Computed values

When SnBiSbTe4 (C2/m) is calculated with HSE06@PBE (remark: doubtful: the step to a band edge, which was taken from another method's bands, may not hold here), the calculated E$_g$ is 0.35 eV.
When Sc$_3$CoC$_4$ (Immm) is calculated with DFT (PBE), the electronic DOS in a window of about ±0.2 eV centered on the Fermi energy is 0.380 states/eV per atom.
We ran DFT (r2SCAN) on columbium carbide (NbC) (F$\bar{4}$3m) and found that its electronic DOS in a window of about ±0.2 eV centered on the Fermi energy is 0.428 states/eV per atom and its average Fermi velocity is 5.985 10⁵ m/s.
When a neutral Si vacancy (site 2 of 2) in alpha-trisilicon tetranitride (supercell size: 28 atoms, chemical potential limit: N-rich) is calculated with MACE-MPA-0 (machine-learned potential), the defect formation energy is 8.79 eV.
We ran DFT (r2SCAN) on a neutral Y vacancy in a sheet of YCI (24-atom cell, from the pure elements) and found that its defect formation energy is 4.14 eV.
We ran DFT (PBEsol) on a neutral Zn-on-Ga antisite in ZrZn$_2$Ga (P4/mmm) (32-atom supercell) and found that its electronic DOS in a window of about ±0.4 eV centered on the Fermi energy is 0.359 states/eV per atom.
When WFeCo$_2$P$_2$(100) (Pmn2$_1$) (t$_{film}$ = 3.6 Å) is calculated with DFT (PBE), the electronic DOS in a window of about ±0.2 eV centered on the Fermi energy is 0.997 states/eV per atom, the spin polarization around the Fermi energy is -29.55 % and the highest spin magnetic moment among all atomic sites is 2.266 μB.
We ran DFT (PBEsol) on the (100) surface of Co2NiAl (I4/mmm) (3.5 Å film) and found that its total magnetic moment per atom is 0.85 μ_B/atom.
When TiReSi (P31m) is calculated with DFT (r2SCAN), the electronic DOS in a window of about ±0.4 eV centered on the Fermi energy is 0.243 states/eV per atom.
When an I-for-Se substitution in MoTaS$_3$Se (P3m1) (1 out of 4) is calculated with PBE+D3(BJ), the lattice parameter along the a axis is 3.267 Å, the mean dopant–neighbour distance over the 3 closest atoms is 2.729 Å and the change in cell volume per atom is 0.368 %.
We ran PBE0@PBE on a sheet of WMoO6 (Pm) (2 layers) (remark: doubtful) and found that its E$_{vac}$ − E$_{CBM}$ is 6.24 eV.
When a Bi-for-Pd substitution (site 2 of 3) in PdPtS$_2$ (Pmm2) (1 out of 6) is calculated with DFT (PBE), the lattice parameter along the a axis is 3.560 Å, the b-axis lattice constant is 6.211 Å, the cell length c is 10.86 Å, the mean dopant–neighbour distance over the 4 closest atoms is 2.727 Å and the change in cell volume per atom is 4.522 %.